Within r2SCAN+rVV10, Fr2U3S6 [C2/m, No. 12] is found to have a computed energy gap E_g in the insulating spin channel of 3.47 eV.
Within r2SCAN meta-GGA, NbMnNi [Imma, No. 74] is found to have a magnitude of the Mn quadrupole coupling constant of 7.42 MHz, a frequency of the uppermost Mn NQR line of 2.08 MHz, a principal EFG component V_zz at the Ni site of 1.56 ×10²¹ V/m², a η_Q(Ni) of 0.78, a magnitude of the Ni quadrupole coupling constant of 6.12 MHz and a frequency of the uppermost Ni NQR line of 3.36 MHz.
CaBi2O4 [C2/m, No. 12] was studied in r2SCAN+rVV10, where its bulk modulus equals 56 GPa.
Within r2SCAN meta-GGA, MoRu [C2/m] is found to have a wavelength of the dip in reflectivity of 430 nm and a reflectance at the local minimum of the reflection spectrum of 63 %.
Pd2InGe [P2_1/m, No. 11] was studied in r2SCAN meta-GGA, where its stiffness matrix element C44 equals 46.5 GPa, its stiffness matrix element C55 equals 18.0 GPa, its stiffness matrix element C66 equals 54.6 GPa, its stiffness matrix element C15 equals -10.7 GPa, its stiffness matrix element C25 equals -14.7 GPa and its stiffness matrix element C35 equals 0.4 GPa.
Within r2SCAN+U, Mo13O33 [P1] is found to have a nearest-neighbour bond length d(Mo–O) of 1.71 Å.
NiSiAsP2 [Cm] was studied in r2SCAN meta-GGA, where its average Bader volume of Ni equals 11.6 Å^3, its average Bader volume of Si equals 11.4 Å^3, its average Bader volume of As equals 18.6 Å^3 and its average Bader volume of P equals 20.0 Å^3.
InTa3O9 [Pnma, No. 62] was studied in r2SCAN meta-GGA, where its m_e* (DOS) equals 4.2 mₑ, its effective density of states for electrons at room temperature equals 2.1e+20 cm⁻³, its energy separation to the next conduction band equals 0.00 eV, its hole eff. mass equals 2.2 mₑ, its m_dh* equals 2.0 mₑ and its effective density of states at the valence band edge at room temperature equals 6.9e+19 cm⁻³.
Within r2SCAN meta-GGA, CaYRhPt [P4mm, No. 99] is found to have a stiffness matrix element C11 of 150 GPa, a stiffness matrix element C12 of 50.9 GPa, a stiffness matrix element C13 of 72.4 GPa, a stiffness matrix element C33 of 106 GPa, a stiffness matrix element C44 of 35.3 GPa and a stiffness matrix element C66 of 37.0 GPa.
AlSnBrCl4 [C2/m] was studied in r2SCAN+rVV10, where its Cl 3p orbital occupancy per atom equals 5.5 and its Cl 3p-band center vs. VBM (occupied states) equals -2.62 eV.
Ca4Bi2O9 [P2_1/c, No. 14] was studied in r2SCAN meta-GGA, where its average Bader charge of Ca equals 1.60 e, its average Bader charge of Bi equals 2.56 e and its average Bader charge of O equals -1.28 e.
BaTiIr [P4/nmm, No. 129] was studied in r2SCAN meta-GGA, where its ħω_p (intraband, unscreened) equals 2.32 eV, its minimum unscreened ħω_p over polarizations equals 1.10 eV, its lowest volume plasmon energy E_p equals 10.08 eV, its LSPR quality factor −ε′/ε″ (λ = 633 nm) equals 0.08, its solar absorptance α_s (opaque) equals 53 % and its luminous transmittance of a 10 nm thick film equals 42 %.
PdCu6Au [P4/mmm] was studied in r2SCAN meta-GGA, where its Pd-4d N(E_F) per eV per Pd atom equals 0.14, its Cu-3d N(E_F) per eV per Cu atom equals 0.093 and its Au-5d N(E_F) per eV per Au atom equals 0.048.
CaMg5As4 [P-3m1, No. 164] was studied in r2SCAN meta-GGA, where its energy above the hull (EAH) equals 17 meV/atom, its cohesive energy equals 3.16 eV per atom and its ρ_calc equals 3.45 g cm⁻³.
C13H12ClN3O3S [P-1, No. 2] was studied in r2SCAN + SOC, where its spin splitting of the valence band equals 0.00 meV, its VB spin-splitting coefficient α equals 0.00 eV Å, its spin-orbit-induced spin splitting in the conduction band equals 0.00 meV and its conduction-band spin-splitting coefficient α equals 0.00 eV Å.
Y3Co [Pnma, No. 62] was studied in r2SCAN meta-GGA, where its free-carrier plasma frequency equals 1.16 eV, its rms band velocity at the Fermi level equals 1.21 ×10⁵ m/s, its figure of merit ρ_0λ equals 49.4 ×10⁻¹⁶ Ω m², its ω_p,min equals 1.01 eV, its highest plasma frequency ω_p in any direction equals 1.24 eV and its electrical resistivity times electron mean free path (ρ·λ) for transport along the best axis equals 44.1 ×10⁻¹⁶ Ω m².
Ba5MgGa2 [I4/mcm, No. 140] was studied in r2SCAN meta-GGA, where its d(log moment)/d(log volume) equals 0.33 and its K equals 16.0 GPa.
Within r2SCAN meta-GGA, Ba5Ru2O10 [C222_1, No. 20] is found to have a bandgap pressure coefficient α_P of -11.5 meV/GPa, a computed volume deformation potential of the band gap a_V of 0.94 eV, a computed volume deformation potential of the minimum direct band gap of 0.88 eV, a d(log moment)/d(log volume) of 0.19 and a K of 81.7 GPa.
KF·2H2O [Pmc2_1, No. 26] was studied in r2SCAN+rVV10, where its K/G equals 3.35, its P-wave velocity V_P equals 4.58 km/s, its shear sound velocity equals 2.12 km/s, its mean sound speed equals 2.39 km/s, its Θ_D equals 318 K and its minimum lattice thermal conductivity equals 0.98 W/m·K.
Within r2SCAN + SOC, V5Rh4Pd [P4/mmm] is found to have a magnetocrystalline anisotropy coefficient of 0.099 MJ/m³ and an anisotropy energy E_ani of 0.042 meV per magnetic atom.
MgTaRhIr [I-4m2, No. 119] was studied in r2SCAN meta-GGA, where its wavelength of the dip in reflectivity equals 420 nm and its reflectance at the local minimum of the reflection spectrum equals 46 %.
Within r2SCAN meta-GGA, La2WCrC3 [Cm, No. 8] is found to have a C 2p orbital occupancy per atom of 3.2 and a centroid of the occupied C 2p PDOS (E_F = 0) of -3.27 eV.
Within r2SCAN meta-GGA, CrRhIr3 [Cm] is found to have a size of the spin moment per rhodium atom with spin-orbit interaction included of 0.15 μB and a total spin mag. moment incl. SO coupling of 0.11 μB per formula unit.
Within r2SCAN+rVV10, La6P3TeSe2 [C2/m, No. 12] is found to have a La-5d N(E_F) per eV per La atom of 0.62, a La-4f N(E_F) per eV per La atom of 0.093, a P-3p N(E_F) per eV per P atom of 0.059, a Te-5s N(E_F) per eV per Te atom of 0.002, a Te-5p N(E_F) per eV per Te atom of 0.072 and a Se-4p N(E_F) per eV per Se atom of 0.064.
Within r2SCAN shifted to the HSE06 gap, La6Al2SiS14 [P3, No. 143] is found to have a refractive index for 589 nm light polarised normal to the c axis of 2.62 and a n (E ∥ c, λ = 589 nm) of 2.56.
Ti2Ge3Si [Pmma, No. 51] was studied in r2SCAN meta-GGA, where its bulk modulus equals 120 GPa.
Within r2SCAN+rVV10, CH3N5 [P2_12_12_1, No. 19] is found to have a hole mass along the b-axis of 7.7 mₑ, a hole effective mass along [001] of 12 mₑ and a m_h* (∥ a) of 21 mₑ.
Within r2SCAN + SOC, Ge7F16 [Cc] is found to have a spin splitting of the valence band of 0.00 meV and a spin-orbit-induced spin splitting in the conduction band of 6 meV.
Within r2SCAN+U, Ra2LaMoO6 [C2/m, No. 12] is found to have a size of the spin moment per molybdenum atom with spin-orbit interaction included of 0.52 μB.
Within r2SCAN shifted to the HSE06 gap, alpha-zinc diphosphide [P4_32_12, No. 96] is found to have a computed optical absorption onset relative to E_g of 0.48 eV, an absorption threshold for vertical transitions at α = 10 μm⁻¹ of 3.02 eV, an optical absorption coefficient for vertical transitions at a wavelength of 589 nm of 0.00 per μm and a maximum theoretical PV efficiency for a 0.5-micrometer-thick absorber (direct absorption only) of 8.6 %.
RbK2HoV2O8 [P-3m1, No. 164] was studied in r2SCAN meta-GGA, where its electron mass m* in the basal (ab) plane equals 1.4 mₑ and its conduction-band effective mass along c equals 3.5 mₑ.
Within r2SCAN+U, Ba3TiMo2O9 [C2] is found to have an average Bader charge of Ba of 1.58 e, an average Bader charge of Ti of 2.35 e, an average Bader charge of Mo of 2.32 e and an average Bader charge of O of -1.30 e.